Simulation summary

Na2MgZnB2N4 (C222)
functional: RPA@r2SCAN
remark: doubtful: the cell and its end members may not have kept one structure
mixing energy relative to NaMgBN2 and NaZnBN2 in the I-4m2 structure: 4.183 meV atom⁻¹